{"formula": "C14H17NO3", "sg": "Cc", "xc": "r2SCAN+rVV10", "VB1–VB2 splitting [eV]": 0.00}
{"formula": "SrSiN2", "sg": "Pna21", "xc": "r2SCAN meta-GGA", "VB1–VB2 splitting [eV]": 0.10}